First-principles data

Within TASK, an O vacancy near the interface of SiO2 on Si0.75Ge0.25(001) at the in-plane lattice constant of Si (a-SiO2 side, 2.7 Å from interface 1, site with 2 Si nearest neighbors) (remark: one site in one model; one charge is only metastable; the same calculation in HSE06 missed its lab check) is found to have a +1/0 trap level above the Si0.75Ge0.25 valence band edge of -3.30 eV.